Simulation summary

an optimally tuned hybrid (PBE-based) run on ThTeO₅ (Immm, orthorhombic) finished: optimally tuned short-range exact-exchange fraction = 27.2 %, ⟨r²⟩ − ⟨r⟩² of the Wannier function used for tuning = 0.95 Å²